Calculated properties

GeS$_{2}$ in I-42d, #122 / DD-RSH-CAM / theoretical maximum gap around the Fermi energy 4.339 eV / theoretical HOMO-LUMO gap 4.339 eV [measured: GeS2 (amorphous): optical gap 3.15 eV]
Sc$_{4}$N$_{2}$Se$_{3}$ in C2/m, #12, (010) surface, film 7.3 angstroms in thickness / HSEsol / theoretical band gap E$_{g}$ 2.36 eV
Zn$_{2}$HgSSe$_{2}$ in Pm, #6, neutral Zn-site vacancy (VZn) (site 1 of 4), 24-atom supercell / r²SCAN / avg. 1NN radial relaxation around the defect (+ outward, − inward) -0.052 Å / largest displacement of a host atom 0.132 Å
LaBaNO in R3m, #160, (11-20) surface, film 11.3 angstroms in thickness / HISS / E$_{vac}$ − E$_{CBM}$ 0.93 eV
In3Ga2As4Sb in Cm / PET-OMat-S (machine-learned potential) / incompressibility 50 GPa
RhCo2Ni in I4/mmm / SevenNet-l3i5 (machine-learned potential) / lowest ω$_{opt}$(Γ) (< 0 if imaginary) 143.2 cm^-1
Al$_{2}$GaNiRh$_{2}$Ti$_{3}$ in Amm2, #38 / GGA-PBEsol / DOS within ~0.4 eV of E$_{F}$ 0.586 states/eV per atom
CuPAsN in C2, #5 / TASK / theoretical band gap E$_{g}$ 0.00 eV
MoV$_{2}$B$_{6}$ in P6/mmm, #191, W on the vanadium site (W$_{V}$), on 1 of 6 sublattice sites / mBEEF (remark: doubtful: it includes the strain energy of another functional's geometry) / substitution energy 2.10 eV
L21 AlRu$_{2}$Nb, Li on the Nb site (LiNb), on 1 of 8 sublattice sites / GGA-PBEsol / substitution energy 2.38 eV
rock-salt MnN, Bi on the Mn site (BiMn), on 1 of 16 sublattice sites / DFT-LDA (remark: not the ground state; doubtful) / cell spin magnetic moment 46.41 Bohr magnetons
SrCa2Au3 in P4/mmm, (101) surface, 6.9 Å film / GGA-PBEsol / electron work function 3.16 eV